Simulation summary

[PBEsol] In4CuAg (I422, no. 97): a-axis lattice constant = 6.759 Å, lattice parameter c = 5.343 Å, crystal density = 8.581 g/cm3, mean nearest-neighbour distance = 2.808 Å, minimum interatomic distance = 2.671 Å
[SevenNet-0 (machine-learned potential)] NiPdGeSi (P2_1/m, no. 11): Hill shear modulus = 25.92 GPa, VRH-averaged elastic modulus E = 73.19 GPa
[HSE06@PBE] BiSbI6 (R3, no. 146), 2D sheet, N = 3 layers: IP = 6.49 eV
[rVV10] Al2Ru (I4/mmm, no. 139), (001) biaxial strain, ε∥ = -0.5%: theoretical highest occupied to lowest unoccupied eigenvalue gap = 0.000 eV
[r2SCAN] anti-CdI2-type Ta2C, (10-10) surface, 10.7 Å thin film: work function φ = 3.67 eV
[PET-OMAD-S (machine-learned potential)] WHfN2 (P-6m2, no. 187), (11-20) surface, 7.3 Å thin film: E_surf = 2.43 J m-2
[PBE] InCu2La2 (P4/mbm, no. 127), (1 0 1) surface, 5.3 Å thin film: E_surf = 0.93 J m-2
[PBE+D3] SnSi4C5 (P3m1, no. 156), P at the C position (site 3 of 5), 1 of 15 replaced (remark: doubtful: it includes the strain energy of another functional's geometry): ΔE_sub = 1.47 eV
[PBE] CoPdO2 delafossite, (11-20) surface, 4.2 Å thin film (remark: doubtful: it includes the strain energy of another functional's geometry): E_surf = 1.52 J m-2
[r2SCAN] AlGa3N4 (Cm), (010) surface, 4.7 Å film (remark: doubtful: it includes the strain energy of another functional's geometry): E_surf = 2.27 J m-2
[r2SCAN] Ta3B2 (P4/mbm, no. 127), neutral Ta vacancy (12-fold site), 30-atom simulation cell, B-rich chemical potentials (remark: doubtful: it includes the strain energy of another functional's geometry): ΔEf = 2.31 eV
[r2SCAN] Cd3MgSn4O8, 2D sheet (remark: doubtful: it includes the strain energy of another functional's geometry): mixing energy relative to isostructural SnCdO2 and SnMgO2 sheets = 1.665 meV atom⁻¹
[SevenNet-l3i5 (machine-learned potential)] CuAlCr4S8 (I-4m2), Cd substituting for Cr, 1 in 8: ΔE_sub = 1.46 eV
[LDA] PbBrI (P3m1, no. 156): volume = 35.7 Å³ per atom
[LDA] wurtzite AlN (P63mc), neutral Al vacancy, 36-atom cell (remark: doubtful): net spin magnetic moment per cell = 3 μ_B
[PET-OMAD-S (machine-learned potential)] AgKTe (P4/nmm, no. 129): volume = 29.2 Å³ per atom
[AM05] Nb2CIn MAX phase (P6_3/mmc, no. 194), W at the Nb position, 1 of 16 replaced: density of states within about 0.4 eV of the Fermi energy = 0.453 states/eV per atom
[PBEsol] PbMgO2 (P4/nmm, no. 129), (1 0 0) surface, 6.0 Å thin film: electron affinity χ = 3.14 eV
[vdW-DF-cx] Bi2GaIn (P-4m2, no. 115), (0 0 1) surface, 4.8 Å thin film: work function φ = 4.73 eV
[LDA] In2TeSe (R3m, no. 160), 2D sheet, 1L: electron band mass = 0.16 m0
[r²SCAN+SOC] Sn6CuAu5 (R-3, no. 148): density of states within about 0.4 eV of the Fermi energy = 0.328 states/eV per atom
[PBE] HgZnS2 (P3m1), Sb substituting for Hg (site 2 of 3), 1 in 9: a-axis lattice constant = 4.006 Å, lattice parameter c = 20.40 Å, average distance from the dopant site to its 4 nearest neighbors = 2.686 Å, volume change per atom = 0.524 %
[PBE] AlGa3As4 (P3m1, no. 156), (11-20) surface, 10.1 Å thin film: electron affinity χ = 3.93 eV
[PBEsol] CuNiMn2Sb2 (P-4m2, no. 115): magnetization M = 1.42 μB/atom